Calculated properties

P on Si's site near Si on Ni's site in NiSi2 (Fm-3m) was studied in PBEsol + defect scattering theory (remark: not checked against measurements; the real crystal may never be dilute in its defects), where its specific residual resistivity (dilute limit) equals 20.2 μΩ cm per at.%.
Within PBEsol ΔSCF on HSE06 geometries, a Si atom (bonded to 1 H at 1.47 Å, 1 N at 1.71 Å and 2 Si at 2.33 to 2.35 Å; bonded to the added H; 1.2 Å into the Si from the interface) at interstitial H (charge -1; 0.1 Å into the amorphous Si4O5N2 from the interface) in a stack of Si4O5N2 layer on the (001) surface of silicon (remark: atoms' shifts narrowly missed their lab check; one small model of the interface; the frozen core made Si's shifts 12% too large in test molecules) is found to have a BE(Si 2p) − mean BE(Si 2p inside defect-free Si) of 0.05 eV, a Si 2p core-level shift in the initial-state approximation, relative to the average for atoms inside the silicon in the absence of the defect of -0.48 eV and a contribution of final-state effects to ΔEB(Si 2p), measured from the mean EB inside the Si without the defect of 0.53 eV.